{"formula": "IrSbSe", "sg": "Pmn2_1", "xc": "PBE with spin-orbit coupling", "spin splitting at the valence edge in PBE [meV]": 85, "spin splitting at the conduction edge in PBE [meV]": 0.000, "Rashba coefficient of the conduction edge in PBE [eV Å]": 0.04, "valley splitting of the valence edge in PBE [meV]": 0.000}